First-principles data

| Crystal | Space group | System | Theory | Result |
|---|---|---|---|---|
| A15 Nb3Si | Pm-3n | Pt substituting for Si, 1 in 8 | r2SCAN | lattice constant a 5.109 angstrom; doped-site bond distance d_avg, averaged over the 12 nearest neighbours 2.896 angstrom; volume change per atom 0.612 % |
| YAl | Cmcm | (001) surface, 11.0 Å film | LDA | workfunction 3.66 eV |